Simulation summary

| compound | system | theory | remark | result |
|---|---|---|---|---|
| amorphous Al₂O₃ | F_O defect | HSE06 | this method failed its lab check; a learned potential made the glass; the carrier often lies away from the defect | standard deviation over sites of the transition level above valence band (0/-1) 0.69 eV; standard deviation over sites of the transition level above valence band (+1/-1) 0.46 eV |
| amorphous Sb-Se-As (36 at.% Se and 28 at.% As, balance Sb) | - | r2SCAN+rVV10 | a learned potential made the glass | mean Born charge (As) -0.11 e; mean Born charge (Sb) 2.30 e; mean Born charge (Se) -2.24 e |
| amorphous Se-Ge-As (37 at.% Ge and 23 at.% As, balance Se) | - | r2SCAN+rVV10 | a learned potential made the glass; this method failed its lab check; its conductivities tend to be low | Allen-Feldman thermal conductivity (600 K) 0.193 W/(m K) |
| amorphous Si81Al13B6 oxide | - | r2SCAN+rVV10 | a learned potential made the glass | density 2.21 g/cm³ |
| amorphous HfSiO₄ | W_Hf defect, site-averaged | r2SCAN | the same calculation in HSE06 failed its lab check; a learned potential made the glass | transition level above valence band (+2/+1) 2.04 eV; transition level above valence band (+1/0) 2.95 eV; transition level above valence band (0/-1) 3.85 eV |
| amorphous Sb-Te-Se (35 at.% Te and 17 at.% Se, balance Sb) | - | r2SCAN with HSE06's shift | a learned potential made the glass; this method failed a lab check: Tauc gap, between like materials | computed Tauc gap 0.589 eV |
| amorphous Zr-Si-Hf-O (cation ratio Zr:Si:Hf = 69:25:6) | - | r2SCAN+rVV10 | a learned potential made the glass; this method failed its lab check; its conductivities tend to be low | Allen-Feldman thermal conductivity (100 K) 0.441 W/(m K); Allen-Feldman thermal conductivity (150 K) 0.626 W/(m K); Allen-Feldman thermal conductivity (200 K) 0.758 W/(m K); Allen-Feldman thermal conductivity (250 K) 0.852 W/(m K); Allen-Feldman thermal conductivity (400 K) 1.00 W/(m K); Allen-Feldman thermal conductivity (500 K) 1.05 W/(m K) |
| amorphous Si-Zr-O (cation ratio Si:Zr = 75:25) | - | r2SCAN+rVV10 | a learned potential made the glass; this method failed its lab check; its conductivities tend to be low | Allen-Feldman thermal conductivity (600 K) 0.884 W/(m K) |